Calculated properties

Calculations on the reaction Ru(C6H6)(chd)* → Ru(chd)* + C6H6* on Ru(0001) precovered with 10.1 H per nm² (1.59 nm² cell, chd: 1,3-cyclohexadiene) with rev-vdW-DF2 (remark: this method missed its lab check on clean surfaces' barriers; the search may have missed a lower arrangement of the layer; the path may rise further; only an estimate, as no saddle converged) yield a forward activation barrier from the adsorbed reactant of 0.78 eV.